First-principles data

We ran SevenNet-l3i5 (machine-learned potential) on In2Ga4PSb4As (Pm) and found that its ΔH$_{f}$ is -0.18 eV per atom.

We ran LDA on the (110) surface plane of 3C-SiC (H-passivated thin film, t = 13.9 Å) and found that its E$_{vac}$ − E$_{VBM}$ is 5.24 eV.